{"formula": "BaCO3", "sg": "R3m, #160", "xc": "r2SCAN shifted to the HSE06 gap", "long-wavelength refractive index": 1.67, "clamped-ion dielectric permittivity ε(∞)": 2.78, "RI at 589 nm": 1.68, "long-wavelength Δn": 0.156, "birefringence at a wavelength of 589 nm": 0.164, "Abbe number": 62, "measured": "BaCO3 (Pnma): refractive index 1.6 (pigment); BaCO3 (witherite, Pnma): size of the birefringence 0.148 (at 589 nm, gamma minus alpha)"}
{"formula": "CoNaCl4", "sg": "P-1, #2", "xc": "r2SCAN+U shifted to the HSE06 gap", "long-wavelength refractive index": 1.96, "clamped-ion dielectric permittivity ε(∞)": 3.83, "RI at 589 nm": 2.21, "long-wavelength Δn": 0.172, "birefringence at a wavelength of 589 nm": 0.338, "absorption threshold for vertical transitions at α = 1 μm⁻¹ [eV]": 2.39}
{"formula": "Y2CaO4", "sg": "Fd-3m, #227", "xc": "r2SCAN shifted to the HSE06 gap", "long-wavelength refractive index": 1.83, "clamped-ion dielectric permittivity ε(∞)": 3.34, "RI at 589 nm": 1.85, "Abbe number": 42, "absorption threshold for vertical transitions at α = 1 μm⁻¹ [eV]": 5.98, "calculated onset–gap separation (E_onset − E_gap) [eV]": 0.18}
{"formula": "ErTbK2Se4", "sg": "P2/m, #10", "xc": "r2SCAN+rVV10 shifted to the HSE06 gap", "long-wavelength refractive index": 2.28, "clamped-ion dielectric permittivity ε(∞)": 5.22, "RI at 589 nm": 2.43, "long-wavelength Δn": 0.125, "birefringence at a wavelength of 589 nm": 0.173, "absorption threshold for vertical transitions at α = 1 μm⁻¹ [eV]": 3.50}
{"formula": "Cd2MnP2O8", "sg": "P-1, #2", "xc": "r2SCAN+U shifted to the HSE06 gap", "long-wavelength refractive index": 1.72, "clamped-ion dielectric permittivity ε(∞)": 2.96, "RI at 589 nm": 1.74, "long-wavelength Δn": 0.033, "birefringence at a wavelength of 589 nm": 0.035, "Abbe number": 52}
{"formula": "C22H30N12NiO8", "sg": "P-1, #2", "xc": "r2SCAN+rVV10 shifted to the HSE06 gap", "long-wavelength refractive index": 1.70, "clamped-ion dielectric permittivity ε(∞)": 2.90, "RI at 589 nm": 1.73, "long-wavelength Δn": 0.203, "birefringence at a wavelength of 589 nm": 0.216, "Abbe number": 32}
{"formula": "ScSr2HO3", "sg": "P4/nmm, #129", "xc": "r2SCAN shifted to the HSE06 gap", "long-wavelength refractive index": 1.88, "clamped-ion dielectric permittivity ε(∞)": 3.55, "RI at 589 nm": 1.92, "long-wavelength Δn": 0.014, "birefringence at a wavelength of 589 nm": 0.013, "Abbe number": 32}
{"formula": "MnCd2Tl3Cl9", "sg": "P-3m1, #164", "xc": "r2SCAN+U+rVV10 shifted to the HSE06 gap", "long-wavelength refractive index": 1.95, "clamped-ion dielectric permittivity ε(∞)": 3.80, "RI at 589 nm": 2.00, "long-wavelength Δn": 0.001, "birefringence at a wavelength of 589 nm": 0.001, "Abbe number": 27}
{"formula": "C20H16N14Ni", "sg": "P-1", "xc": "r2SCAN+rVV10 shifted to the HSE06 gap", "long-wavelength refractive index": 1.76, "clamped-ion dielectric permittivity ε(∞)": 3.10, "RI at 589 nm": 1.80, "long-wavelength Δn": 0.110, "birefringence at a wavelength of 589 nm": 0.113, "Abbe number": 30}
{"formula": "epsilon-V4Ag2O11", "sg": "C2/m, #12", "xc": "r2SCAN shifted to the HSE06 gap", "long-wavelength refractive index": 2.49, "clamped-ion dielectric permittivity ε(∞)": 6.21, "RI at 589 nm": 2.83, "long-wavelength Δn": 0.104, "birefringence at a wavelength of 589 nm": 0.294, "absorption threshold for vertical transitions at α = 1 μm⁻¹ [eV]": 2.11}
{"formula": "Ni2Rb2PoO6", "sg": "C2/m, #12", "xc": "r2SCAN+U shifted to the HSE06 gap", "long-wavelength refractive index": 1.96, "clamped-ion dielectric permittivity ε(∞)": 3.84, "RI at 589 nm": 2.03, "long-wavelength Δn": 0.159, "birefringence at a wavelength of 589 nm": 0.188, "absorption threshold for vertical transitions at α = 1 μm⁻¹ [eV]": 3.13}
{"formula": "perovskite KVF3", "sg": "Pm-3m", "xc": "r2SCAN+U shifted to the HSE06 gap", "long-wavelength refractive index": 1.50, "clamped-ion dielectric permittivity ε(∞)": 2.26, "RI at 589 nm": 1.52, "Abbe number": 66, "absorption threshold for vertical transitions at α = 1 μm⁻¹ [eV]": 5.77, "calculated onset–gap separation (E_onset − E_gap) [eV]": 2.08}
{"formula": "ordered In0.5GaAl0.5Se3", "sg": "C2/c, #15", "xc": "r2SCAN+rVV10 shifted to the HSE06 gap", "long-wavelength refractive index": 2.88, "clamped-ion dielectric permittivity ε(∞)": 8.29, "RI at 589 nm": 3.25, "long-wavelength Δn": 0.173, "birefringence at a wavelength of 589 nm": 0.275, "absorption threshold for vertical transitions at α = 1 μm⁻¹ [eV]": 1.29}
{"formula": "Tl4HgU3O12", "sg": "Im-3m", "xc": "r2SCAN shifted to the HSE06 gap", "long-wavelength refractive index": 2.34, "clamped-ion dielectric permittivity ε(∞)": 5.46, "RI at 589 nm": 2.44, "Abbe number": 16, "absorption threshold for vertical transitions at α = 1 μm⁻¹ [eV]": 3.39, "calculated onset–gap separation (E_onset − E_gap) [eV]": 0.62}
{"formula": "C15H14Cl2", "sg": "P-1, #2", "xc": "r2SCAN+rVV10 shifted to the HSE06 gap", "long-wavelength refractive index": 1.78, "clamped-ion dielectric permittivity ε(∞)": 3.19, "RI at 589 nm": 1.83, "long-wavelength Δn": 0.356, "birefringence at a wavelength of 589 nm": 0.422, "Abbe number": 22}
{"formula": "FrNaFe2Cl8", "sg": "C2/m", "xc": "r2SCAN+U+rVV10 shifted to the HSE06 gap", "long-wavelength refractive index": 1.72, "clamped-ion dielectric permittivity ε(∞)": 2.96, "RI at 589 nm": 1.77, "long-wavelength Δn": 0.023, "birefringence at a wavelength of 589 nm": 0.028, "Abbe number": 17}
{"formula": "Hf2ON2", "sg": "C2/m", "xc": "r2SCAN shifted to the HSE06 gap", "long-wavelength refractive index": 2.55, "clamped-ion dielectric permittivity ε(∞)": 6.50, "RI at 589 nm": 2.65, "long-wavelength Δn": 0.105, "birefringence at a wavelength of 589 nm": 0.129, "Abbe number": 20}
{"formula": "AlBaSi5O2N7", "sg": "P1, #1", "xc": "r2SCAN shifted to the HSE06 gap", "long-wavelength refractive index": 1.90, "clamped-ion dielectric permittivity ε(∞)": 3.60, "RI at 589 nm": 1.93, "long-wavelength Δn": 0.030, "birefringence at a wavelength of 589 nm": 0.031, "Abbe number": 45}
{"formula": "Pb6B10O21", "sg": "P-1, #2", "xc": "r2SCAN shifted to the HSE06 gap", "long-wavelength refractive index": 1.91, "clamped-ion dielectric permittivity ε(∞)": 3.66, "RI at 589 nm": 1.95, "long-wavelength Δn": 0.065, "birefringence at a wavelength of 589 nm": 0.069, "Abbe number": 31}
{"formula": "NaSbS2O8", "sg": "C2/m, #12", "xc": "r2SCAN shifted to the HSE06 gap", "long-wavelength refractive index": 1.77, "clamped-ion dielectric permittivity ε(∞)": 3.13, "RI at 589 nm": 1.81, "long-wavelength Δn": 0.033, "birefringence at a wavelength of 589 nm": 0.036, "Abbe number": 28}
{"formula": "MoAlF6", "sg": "Fm-3m, #225", "xc": "r2SCAN+U shifted to the HSE06 gap", "long-wavelength refractive index": 1.45, "clamped-ion dielectric permittivity ε(∞)": 2.11, "RI at 589 nm": 1.46, "Abbe number": 70, "absorption threshold for vertical transitions at α = 1 μm⁻¹ [eV]": 5.22, "calculated onset–gap separation (E_onset − E_gap) [eV]": 0.71}
{"formula": "BaMg2As2", "sg": "I4/mmm", "xc": "r2SCAN+rVV10 shifted to the HSE06 gap", "long-wavelength refractive index": 2.93, "clamped-ion dielectric permittivity ε(∞)": 8.57, "RI at 589 nm": 3.48, "long-wavelength Δn": 0.167, "birefringence at a wavelength of 589 nm": 0.391, "absorption threshold for vertical transitions at α = 1 μm⁻¹ [eV]": 2.01}
{"formula": "Cs2CaAg2(SCN)6·2H2O", "sg": "P21/c, #14", "xc": "r2SCAN+rVV10 shifted to the HSE06 gap", "long-wavelength refractive index": 1.84, "clamped-ion dielectric permittivity ε(∞)": 3.38, "RI at 589 nm": 1.89, "long-wavelength Δn": 0.251, "birefringence at a wavelength of 589 nm": 0.280, "Abbe number": 23}
{"formula": "Pb2As3O6Cl", "sg": "Pnma", "xc": "r2SCAN+rVV10 shifted to the HSE06 gap", "long-wavelength refractive index": 2.07, "clamped-ion dielectric permittivity ε(∞)": 4.30, "RI at 589 nm": 2.13, "long-wavelength Δn": 0.028, "birefringence at a wavelength of 589 nm": 0.028, "Abbe number": 26}